DFT results

[DFT (PBEsol)] CdSnSiO5 (space group C2/c), -1.6% uniaxial strain along [001]: direction-averaged optical dielectric constant = 3.852, direction-averaged n(0) = 1.963
[optPBE-vdW] tetragonal SnHgCuAgTe4 (space group I-4), at a pressure of 4 GPa: volume = 30.9 Å³/atom
[LDA+U] GaNbO4 (space group I-4) (remark: doubtful): effective mass of electrons = 3.19 mₑ
[DFT (PBEsol)] tetragonal Al4Zr5Y (space group P4/mmm): volume = 20.1 Å³/atom
[DFT (PBEsol)] HfPd6Zn (space group P4/mmm), +0.75% biaxial strain in the (001) plane (remark: without LO-TO splitting): ω_max(Γ) = 215 cm^-1
[HSE06 hybrid DFT] monoclinic In3Zn3As2PTe3 (space group Cm): highest Γ-point phonon frequency of the simulation cell = 318.9 cm^-1, E_mix (ref. ZnInAsTe and ZnInPTe, both R3m) = 0.038 meV per atom
[TPSSh] rhombohedral InAg2KCl6 (space group R-3): calculated energy gap = 3.48 eV
[r2SCAN+D3(BJ)] orthorhombic MoW2TiS2Se6 (space group Pmm2): formation energy from the elements = -0.83 eV atom⁻¹